Simulation summary

| crystal | space group | theory | result |
|---|---|---|---|
| C16H10F4I2N6O2 | P-1 | HSE06 | calculated smallest valence-to-conduction band separation at the same k-point 3.68 eV; calculated band gap with SOC 3.48 eV; calculated direct band gap with SOC 3.62 eV |
| Na3MnIn3O8 | R-3m | r2SCAN+U | calculated smallest valence-to-conduction band separation at the same k-point 2.67 eV |
| Y2Cr3O12 | Fddd | HSE06 | calculated smallest valence-to-conduction band separation at the same k-point 3.35 eV; calculated band gap with SOC 3.35 eV |
| Ba3Ge2P4 | C2/c | r2SCAN+rVV10 | calculated smallest valence-to-conduction band separation at the same k-point 1.01 eV |
| Al3O3N | Pnma | HSE06 | calculated smallest valence-to-conduction band separation at the same k-point 5.89 eV; calculated band gap with SOC 5.89 eV |
| Na2YWO4(PO4) | Ibca | HSE06 | calculated smallest valence-to-conduction band separation at the same k-point 6.48 eV; calculated band gap with SOC 6.45 eV; calculated direct band gap with SOC 6.47 eV |
| ordered CaI0.5Br1.5 | P-3m1 | r2SCAN+rVV10 | calculated smallest valence-to-conduction band separation at the same k-point 4.54 eV; calculated band gap with SOC 4.34 eV |
| Li2IrF6 | P42/mnm | r2SCAN | calculated smallest valence-to-conduction band separation at the same k-point 0.44 eV |
| La2MgZnSe5 | Cmc21 | HSE06 | calculated smallest valence-to-conduction band separation at the same k-point 1.95 eV; calculated band gap with SOC 1.64 eV |
| CuGa5Se8 | P-42m | HSE06 | calculated smallest valence-to-conduction band separation at the same k-point 1.57 eV; calculated band gap with SOC 1.46 eV |
| Ba4Mn3O10 | Cmce | HSE06 | calculated smallest valence-to-conduction band separation at the same k-point 3.68 eV |
| KCu2Mg2V3O12 | C2/c | r2SCAN+U | calculated smallest valence-to-conduction band separation at the same k-point 1.95 eV |
| Cs4AmF10 | C2/m | HSE06 | calculated smallest valence-to-conduction band separation at the same k-point 2.48 eV |
| K2LiSnF6 | R-3m | r2SCAN | calculated smallest valence-to-conduction band separation at the same k-point 2.77 eV; calculated band gap with SOC 2.62 eV |
| KSc(SO4)2 | C2/m | HSE06 | calculated smallest valence-to-conduction band separation at the same k-point 6.49 eV; calculated band gap with SOC 6.49 eV |
| AgAuS | P21/m | HSE06 | calculated smallest valence-to-conduction band separation at the same k-point 0.85 eV; calculated band gap with SOC 0.74 eV; calculated direct band gap with SOC 0.74 eV |
| Cs2TlMn2Cl7 | I4/mmm | r2SCAN+U+rVV10 | calculated smallest valence-to-conduction band separation at the same k-point 4.73 eV; calculated band gap with SOC 4.33 eV |
| Tl5LaSe4 | C2/m | HSE06 | calculated smallest valence-to-conduction band separation at the same k-point 1.65 eV; calculated band gap with SOC 0.67 eV; calculated direct band gap with SOC 1.40 eV |
| C11H16Cl2N2OPd | C2 | HSE06 | calculated smallest valence-to-conduction band separation at the same k-point 3.99 eV; calculated band gap with SOC 3.95 eV |
| Ca2ZnPN | P21/m | GW (G0W0@r2SCAN) | calculated smallest valence-to-conduction band separation at the same k-point 2.36 eV; QP renormalization factor Z_VBM 0.76; quasiparticle residue at the bottom of the conduction band 0.79; calculated band gap with SOC 1.99 eV; calculated direct band gap with SOC 2.36 eV |
| Rb2RhO4 | C2/m | HSE06 | calculated smallest valence-to-conduction band separation at the same k-point 1.64 eV |
| Cs2RuTe3O12 | R-3m | r2SCAN | calculated smallest valence-to-conduction band separation at the same k-point 0.82 eV; calculated band gap with SOC 0.78 eV |
| YIrF6 | R-3 | r2SCAN | calculated smallest valence-to-conduction band separation at the same k-point 2.91 eV; calculated band gap with SOC 2.49 eV |
| CoO2 | C2/m | HSE06 | calculated smallest valence-to-conduction band separation at the same k-point 2.82 eV |